formula & symmetry & case & method & result \\
\hline
InScCu$_2$Sr$_4$O$_6$Se$_2$ & P2$_1$/m & - & DFT (r2SCAN) & volume per atom 16.6 Å³/atom \\
(0001) HgNb$_2$Ti$_4$B$_{10}$O$_2$ surface & P$\bar{6}$m2 & - & DFT (r2SCAN) & vacuum work function 4.66 eV \\
PaPt8 & I4/mmm & - & DFT (r2SCAN) & bulk modulus 241 GPa \\
Ti$_2$Ag$_3$LiO$_6$ & C2/m & - & vdW-DF-cx & E$_f$ -1.95 eV per atom \\
(210) HgNa$_2$Te surface & Fm$\bar{3}$m & - & r2SCAN+rVV10 & γ$_{surf}$ 0.40 J m-2 \\
Pt2AuAl & P4/mbm & (101) surface & DFT (r2SCAN) & vacuum work function 5.04 eV \\
IrYS$_3$ & Cmcm & - & DFT (r2SCAN) & net spin moment 0.00 μB per atom \\
Al$_{27}$Pt$_9$Y$_4$ & C2/m & - & DFT (r2SCAN) & net spin moment 0.00 μB per atom \\
β-AlNaO$_2$ & - & - & hybrid DFT (HSE06) & calculated direct band gap 5.74 eV \\
In$_2$ZnGeN$_4$ & I$\bar{4}$ & - & r2SCAN+rVV10 & bulk modulus 164 GPa \\
Cd2Al2C & R-3m & (01-12) surface & DFT (r2SCAN) & γ$_{surf}$ 0.95 J m-2 \\
TaO2F & P4/mmm & - & DFT (r2SCAN) & E$_f$ -3.25 eV per atom \\